Simulation summary

CuYOSe in P4/nmm was studied in HSE06, where its theoretical VBM–CBM gap equals 2.39 eV. Experiment gives it an optical gap of 2.58 eV (polycrystal, bulk).
Within PBEsol, the (11-20) surface plane of WCo intermetallic in R-3m (film thickness 8.0 Å) is found to have a theoretical VBM–CBM gap of 0.00 eV.
RuRhCoNi2 in Cm was studied in r2SCAN, where its theoretical VBM–CBM gap equals 0.00 eV.
Within sX-LDA, PtZrSSe3 in Cm is found to have a theoretical VBM–CBM gap of 0.57 eV.
The (100) surface of SrIr2Si2 in I4/mmm (16.4 Å film) was studied in PBEsol, where its theoretical VBM–CBM gap equals 0.00 eV.
Ti6AlGaC in F-43m was studied in r2SCAN, where its theoretical VBM–CBM gap equals 0.00 eV.
Within WC, a (110) film of CrMnAl2 intermetallic (t ≈ 10 Å, outermost Al atoms replaced with In) (remark: doubtful) is found to have a theoretical VBM–CBM gap of 0.00 eV.
Within BEEF-vdW, Ir5Pd intermetallic in P4/mmm is found to have a theoretical VBM–CBM gap of 0.00 eV.